First-principles data

When Ta10W8CoRu in I4/mmm is calculated with HSE12s (remark: doubtful: it includes the strain energy of another functional's geometry), the excess enthalpy over a mechanical mixture of P4/mmm Ta₅W₄Ru and P4/mmm Ta₅W₄Co is 10.34 meV atom⁻¹.